Simulation summary

| crystal | symmetry | system | functional | density of states within about 0.4 eV of the Fermi level [states/eV per atom] |
|---|---|---|---|---|
| Ba2ScPd4Sb3 | P-4m2 | Bi substituting for Sb (5-fold site), 16.7% Bi | LDA | 0.572 |
| HfAgZn₁₄ | Amm2 | V(Zn)× (next to 12 Zn), cell size N_atoms = 32 | r2SCAN+D3(BJ)-ATM+SOC | 0.305 |